crystal; case; functional; remark; lattice thermal conductivity at 200 K [W/(m K)]; lattice thermal conductivity at 400 K [W/(m K)]; lattice thermal conductivity at 600 K [W/(m K)]
gallium nitride; As at an interstitial site (As_i), charge +3, no free-carrier scattering, 1e20 defects/cm³, averaged over directions; PBEsol (partly with r2SCAN force constants) + T-matrix and Boltzmann transport; "the same calculation in r2SCAN missed its lab check on dopants that give free carriers; the defect's scattering is probably a little low; rough, as an atom is too loosely held to be harmonic"; 92.1; 58.1; 44.4